Q: What does r²SCAN, harmonic give for Ba2GaSbO6 (Fm-3m, no. 225) (element: Sb)?
A: The square root of the one-axis MSD of antimony atoms at 298 K calculated with the r²SCAN functional is 0.05 Å.

Task: estimate the r²SCAN, harmonic result for NaSr3SbO6 (R-3c, no. 167) (element: Sb).
Answer: square root of the one-axis MSD of antimony atoms at 298 K calculated with the r²SCAN functional 0.057 Å

Q: What does r²SCAN, harmonic give for LiLa2SbO6 (P2_1/c, no. 14) (element: Sb)?
A: The square root of the one-axis MSD of antimony atoms at 298 K calculated with the r²SCAN functional is 0.061 Å.